Simulation summary

crystal	symmetry	case	theory	remark	result
bare W(110)	-	C atom (bonded to 3 H and S) of intact adsorbed MeSO3H, coverage 0.88 per nm²	RPBE ΔSCF on r2SCAN+rVV10 geometries	not checked against measurements; at best metastable, as a reacted form is lower	core-level C 1s binding-energy shift (relative to C bonded to 3 H and S in gaseous MeSO3H, after adding the adsorbate-free surface's work function) -1.49 eV
gas-phase ion-pair formation e⁻ + SbH(iPr)2 → Sb(iPr)2⁺ + H⁻ + e⁻	-	-	PBE0-D3(BJ)//ωB97X-D3(BJ)	not checked against measurements	thermodynamic threshold (T = 0 K) 9.18 eV
α-Al2O3	R-3c	Ge on Al's site next to Zr on Al's site, charge +1, spin 1/2, about C3 symmetry, nucleus: Ge with 3 O at 1.82 Å, part of the defect and with the most spin	r2SCAN on HSE06 geometries	this charge is never the stable one	e²qQ/h of ⁷³Ge 19.7 MHz; site spin magnetisation (Voronoi-cell integration) 0.373 electrons
ζ-Nb2O5	-	interstitial Fe atom (Fe_i), in the growth that favours it most, with chemical potentials relative to the elements of 0 eV for Fe	r2SCAN with HSE06 band edges	a lower state may be missing; not checked against measurements	formation energy (charge +4, Fermi level at VBM) -10.08 eV; formation energy (charge +3, Fermi level at VBM) -8.79 eV; formation energy (charge +2, Fermi level at VBM) -6.13 eV; formation energy (charge +1, Fermi level at VBM) -2.72 eV; formation energy (charge 0, Fermi level at VBM) 1.00 eV; ΔHf (EF = E_VBM + Eg/2) -2.69 eV
the reaction CH3CH(CH3)OH* → CH3CH(CH2)OH* + H* on Rh(111) precovered with 6.0 Cl per nm²	-	1.01 nm² cell	harmonic transition-state theory on RPBE//rev-vdW-DF2	may be too fast, as any rise to the separated fragments isn't counted; the reactant is unbound in this method, so this means little	log₁₀ of the forward rate constant kf (s⁻¹) at 200 °C 0.7; log₁₀ of the forward rate constant kf (s⁻¹) at 300 °C 2.6; log₁₀ of the forward rate constant kf (s⁻¹) at 400 °C 3.9
HfB2	P6/mmm	Mn-on-Hf substitution (MnHf), rich limits set by the pure elements or spontaneous vacancies, ignoring other compounds	PBEsol on r2SCAN geometries	not checked against measurements; may not be converged with the cell's size	solution energy of Mn under Hf-rich conditions, relative to bulk Mn 3.53 eV; solution energy of Mn under B-rich conditions, relative to bulk Mn 0.29 eV
rutile GeO2 (P42/mnm) with Sb on 6.25% of the Ge sites (2.2×10²¹ cm⁻³)	-	periodic array of neutral dopants, at the undoped r2SCAN lattice, no spin-orbit coupling	r2SCAN	the same calculation in HSE06 missed its lab check	calculated band-gap change ΔEg for jellium electron doping of the pure host to the same carrier concentration 0.002 eV; increase in the absorption threshold energy on adding the same number of electrons to the undoped host in jellium 1.876 eV; conductivity effective mass of the undoped host with an equal electron concentration in jellium 0.556 m_e; unscreened plasma frequency of the undoped host with the same number of electrons in a jellium background 2.36 eV
zinc-blende GaAs	F-43m	complex formed by a Si-on-Ga substitution and a Mg-on-Ga substitution (SiGa–MgGa), charge 0, atom: Si with 4 As at 2.35 to 2.40 Å, part of the defect	PBEsol ΔSCF on r2SCAN geometries	such values missed their lab check; one k-point can split like atoms by about 0.3 eV; the frozen core may make Si's shifts 10 to 20% too large; less sure, as charge may have moved towards the hole	Si 2p core-level binding energy shift relative to substitutional Si on the Ga site in charge state +1 -0.25 eV
electron-impact fragmentation of PH2(NiPr2) gas into the cation PH(NiPr2)⁺ and the atomic anion H⁻	-	-	CCSD(T)//ωB97X-D3(BJ)	not checked against measurements	thermodynamic threshold (T = 0 K) 8.64 eV
quartz (SiO2)	P3221	complex formed by a Zr-on-Si substitution and a F-on-O substitution (ZrSi–FO), charge 0, spin 1/2, about C1 symmetry, nucleus: Zr with 3 O at 1.92 to 1.95 Å and 1 F at 2.24 Å, part of the defect and with the most spin	PBEsol on HSE06 geometries	this charge is never the stable one	site spin magnetisation (Voronoi-cell integration) 0.452 electrons
CHCHCCHC adsorbed on the Ir (100) facet	-	-	r2SCAN+rVV10//rev-vdW-DF2	the same calculation in rev-vdW-DF2 missed its lab check	formation energy ΔEf with respect to gaseous CH4 and H2 4.44 eV
amorphous InGaZnO_x (In/Ga/Zn molar ratio 3/1/2)	-	O atom (bonded to 2 In and 1 Ga; 3.44 Å from the defect) at interstitial H (charge +1; as a hydroxyl; nearest metals Zn at 2.4 Å, Zn at 2.5 Å, Zn at 2.7 Å, Zn at 2.8 Å and Ga at 3.1 Å)	LAK on r2SCAN geometries	such values missed their lab check; a learned potential made the glass	¹⁷O quadrupolar coupling constant C_Q 3.07 MHz
Ru(0001) (clean)	-	band of the skeletal bend at C bonded to O, two Ru and W (mixed with the skeletal bend at C bonded to O and W; skeletal bend at W bonded to five C and four Ru; the highest in wavenumber of 3 such; one mode per cell) at the reacting site before the step W(CO)5* → W(CO)4* + CO* (earlier: W(CO)6 dissociates at its bond to CO), 1.0 nm² cell	r2SCAN+rVV10	-	portion of the band attributable to the stated motion 29 %
AlP	F-43m	in shear on (111) along [1-10], other stresses relaxed	PBEsol	-	true (Cauchy) shear stress when sheared by 1.4% 0.51 GPa; true (Cauchy) shear stress when sheared by 3.5% 1.28 GPa; true (Cauchy) shear stress when sheared by 7% 2.49 GPa; true (Cauchy) shear stress when sheared by 10.5% 3.59 GPa; true (Cauchy) shear stress when sheared by 14% 4.55 GPa; true (Cauchy) shear stress when sheared by 17.5% 5.34 GPa
Te-I	-	interstitial Ar atom (Ar_i)	DD-RSH-CAM	a lower state may be missing; this method missed its lab check	single stable charge state of the dopant 0.00 e
Ti/Pd(111) (single adatom, B step, triangular microfacet)	-	-	transition-state theory on r2SCAN+rVV10 with PBEsol's prefactor	this method missed its lab check on barriers; the adatom is metastable, as it's lower once it enters or rearranges the surface; the slab's magnetism may be an artefact; the prefactor is assumed, and may be tenfold off; only a scale, as the barrier is under 3 kT	push-out rate per path for descending the step at 400 °C 3.5e+11 s⁻¹
MoP(PF3)4* dissociation to MoP(PF3)3* + PF3* on β-Mo2N(001) (Mo/N termination)	-	-	harmonic transition-state theory on RPBE//rev-vdW-DF2	the barrier may be too low, as DFT didn't follow the whole path; an earlier saddle may be higher	log10 of the reverse rate constant in s⁻¹ at 300 °C, per site at unit coverages -2.0
Rh(C2H4)2(ads) → Rh(C2H4)(ads) + C2H4(ads) on RhAl(110) (Al/Rh termination, Al precoverage 11.9 nm⁻²)	-	1.01 nm² cell	rev-vdW-DF2	-	TS Rh···C distance (bond cleavage) 2.47 Å; magnitude of the imaginary frequency at the transition state in the rigid-slab approximation 72 1/cm; Bader charge on the adsorbate in the transition state (net) -3.74 e; ZPE correction to the forward barrier -0.10 eV
chlorine at the coincidence-lattice interface between Ru(0001) and the Ta-terminated (0001) face of WC-type TaN	-	one solute atom per 1.01 nm², matched at 16:13 surface cells, rotated by 13.9°, TaN strained by 2.2% and 2.2%	PBEsol	the same calculation in r2SCAN missed its lab check; an idealized interface, with no sites tried inside the TaN; the conductor would break within itself first	change in ideal work of separation per segregant atom, Rice-Wang thermodynamic model, segregant on the TaN fracture surface (negative if embrittling) -5.97 eV
HfO2	Pca21	In-on-Hf substitution (InHf), net spin 1 μB at charge 0 and 0 μB at charge -1	DD-r2SCAN	the same atoms are lower as another defect; from an extrapolated curve; such values missed their lab check	lattice relaxation energy in charge state 0, starting from the relaxed structure of charge state -1 1.13 eV; Huang–Rhys factor S for relaxation in charge state 0 from the geometry of charge state -1 36
amorphous In-Ga oxide (In:Ga = 1:1)	-	O atom (bonded to 1 In and 2 Ga; 3.81 Å from the defect) at an O vacancy (charge +2; the missing O was bonded to 3 In and 1 Ga; nearest metals In at 2.0 Å, In at 2.1 Å, Ga at 2.3 Å, In at 2.5 Å and Ga at 3.3 Å)	r2SCAN	not checked against measurements; a learned potential made the glass; without the cell's charged background, about 0.2 eV higher per unit of positive charge; with the core hole its sign may differ	initial-state ΔBE(O 1s) vs. the O mean in the defect-free film 0.53 eV; change in the atom's initial-state O 1s binding energy on introducing the defect 0.44 eV
Si(110) surface with each topmost Si atom bonded to one H atom	-	etch step H2O2(g) → H2O (near the surface, with no covalent bond to it) + O (on the site's own Si and its neighbour Si), with the surface's Si-Si parted (the first reaction of H2O2 near the Si-Si back bond of (*Si)(*SiH)SiF2; once the site has reacted with 1 HF), 1.25 nm² cell	transition-state theory on rev-vdW-DF2//r2SCAN+rVV10	r2SCAN+rVV10 missed its lab check on barriers; another bond may react more easily	log10 of the elementary-step rate per free surface site in s⁻¹ from the gas at p = 1 Torr and T = 25 °C 2.9; log10 of the elementary-step rate per free surface site in s⁻¹ from the gas at p = 1 Torr and T = 250 °C 2.4; log10 of the elementary-step rate per free surface site in s⁻¹ from the gas at p = 1 Torr and T = 600 °C 2.3; base-10 logarithm of the first-order rate constant in s⁻¹ for reaction of the adsorbed reactant at 25 °C 8.5; base-10 logarithm of the first-order rate constant in s⁻¹ for reaction of the adsorbed reactant at 250 °C 9.8; base-10 logarithm of the first-order rate constant in s⁻¹ for reaction of the adsorbed reactant at 600 °C 10.4
single W adatom on the Mo_0.75Pt_0.25 top layer of Mo(110)	-	-	RPBE	the same calculation in r2SCAN+rVV10 missed its lab check on metal adatoms; the added element's arrangement is assumed	adatom binding energy relative to the free atom (negative = bound) -6.219 eV
wurtzite GaN	P63mc	Cd on Ga's site next to Si on Ga's site, charge 0, C1 symmetry, local vibrational mode: the 5th highest of 10 found about its light atoms, mostly of atoms other than the defect's Si, in a phonon gap	r2SCAN	the defect has a further local mode, which wasn't calculated	mode kinetic energy fraction on N at 1.78 Å from the defect Si atom (lower value of 2 such neighbors) 0.02
amorphous InGaZnO_x (In/Ga/Zn molar ratio 1/2/1)	-	Ga atom (bonded to 4 O; 3.64 Å from the defect) at an O vacancy (charge 0; the missing O was bonded to 1 In and 2 Ga; nearest metals Ga at 1.4 Å, Ga at 1.5 Å, In at 3.3 Å, In at 3.4 Å and Ga at 3.5 Å)	HSE06 on r2SCAN geometries	such values missed their lab check; a learned potential made the glass; includes a lasting rearrangement of the glass	⁷¹Ga quadrupole coupling constant (C_Q) -24.9 MHz
an O vacancy with added F near the interface of Si4O5N2 on Si(001)	-	1.5 Å into the amorphous Si4O5N2 from interface 1	TASK	one site in one model; a metastable level in HSE06; the passivant doesn't stay bonded at the defect; its rebonding leaves an atom further out short of a bond; the same calculation in HSE06 missed its lab check	thermodynamic transition level ε(0/-1) relative to the Si valence band maximum 0.17 eV
near-interface Ge dangling bond (back bonds: 2 Ge, 1 O) in GeO2 on Ge(001)	-	0.9 Å into the Ge from interface 1, total charge 0, reaction: among the atoms of Ge-H + HCl, a step that breaks Ge-H and O-H and forms Ge-Cl and H-H	RPBE	one path at one site in one model; the products have a lower arrangement; not checked against measurements	product-state energy referenced to the isolated neutral passivated defect and gaseous HCl 2.03 eV
a-In-Ga-O (cation ratio In:Ga = 1:5)	-	Ga atom (bonded to 4 O; to 5 O without the defect; 3.48 Å from the defect) at an O vacancy (charge +2; the missing O was bonded to 1 In and 2 Ga; nearest metals Ga at 2.1 Å, Ga at 2.3 Å, In at 2.4 Å, Ga at 3.1 Å and Ga at 3.2 Å)	r2SCAN	not checked against measurements; a learned potential made the glass; includes a lasting rearrangement of the glass; without the cell's charged background, about 0.2 eV higher per unit of positive charge; with the core hole its sign may differ	initial-state ΔBE(Ga 1s) vs. the Ga mean in the defect-free film 0.29 eV; change in the atom's initial-state Ga 1s binding energy on introducing the defect -0.19 eV
wurtzite-type AlN(0001) layer contacted on both sides by grounded NiAl(110) electrodes	-	8 cation planes thick, CsCl-type NiAl strained to fit the film, abrupt single-domain model, polarized from bottom to top, with one N moved from the film's outermost layer into the electrode at the bottom interface, one per 42 Å², neutral cell, planes counted from the interface that the polarization points away from	r2SCAN+rVV10	not checked against measurements; the electrode is strained by up to 6.0%; an electrode reconstructed	g(EF) for cation layer 7 0.0030 per eV per cation; g(EF) for cation layer 8 0.022 per eV per cation
amorphous In-Ga-Zn oxide (In:Ga:Zn = 1:1:2)	-	Zn atom (bonded to 4 O; 3.44 Å from the defect) at an O vacancy holding one H (charge -1; as H on metal; the missing O was bonded to 1 In, 1 Ga and 2 Zn; nearest metals In at 2.0 Å, Zn at 2.0 Å, Zn at 2.1 Å, Ga at 2.2 Å and Zn at 3.4 Å)	HSE06 on r2SCAN geometries	such values missed their lab check; a learned potential made the glass; metals trap two of the electrons, and in HSE06 such forms are almost never as stable as charge +1	⁶⁷Zn quadrupole coupling constant (C_Q) -22.1 MHz
InGaAs2	-	recoiling In atom, CuAu-ordered zinc blende structure, bonded to 4 As, 144-atom cell at 0 K, kicked about 3° off [100], 56° from pointing at a bonded neighbour, on a line that passes 1.9 Å from the As atom 4.5 Å ahead, one trajectory after a recoil of 18.8 eV	HSE06 on r2SCAN geometries	not checked against measurements	trajectory's peak potential energy above that of the defect-free crystal 14.48 eV
the gas-phase protolysis TaH3(CH3O)2 + H2 → TaH4(CH3O) + CH3OH	-	-	transition-state theory with Eckart tunneling on ωB97M-V//ωB97X-D3(BJ)	this method missed its lab check on rates	log10 of the per-collision reaction probability at 100 °C in the high-pressure limit -26.3; log10 of the per-collision reaction probability at 200 °C in the high-pressure limit -20.3; log10 of the per-collision reaction probability at 300 °C in the high-pressure limit -16.8; log10 of the per-collision reaction probability at 400 °C in the high-pressure limit -14.6